Within rev-vdW-DF2, the reaction W(C6H6)2* + O* → W(cyclo[CCHCHCHCHCH])(C6H6)* + OH* on W(110) is found to have a d_TS(C-H), breaking bond of 1.45 Å, a length of the forming H-O bond in the transition state of 1.18 Å, an imaginary frequency of the transition state (magnitude, rigid slab) of 1314 cm-1, a Bader charge on the adsorbate in the transition state (net) of -1.62 e and a zero-point energy correction to the forward activation energy of -0.12 eV.
Within r²SCAN+rVV10, B-doped wurtzite GaN with B on 8.33% of cation sites (zero stress, one Ga44B4N48 special quasirandom structure (SQS)) is found to have a unit-cell volume per cation site of 21.54 Å³, an axial ratio c/a of 1.630 and an average internal cell parameter u, in units of c of 0.3770.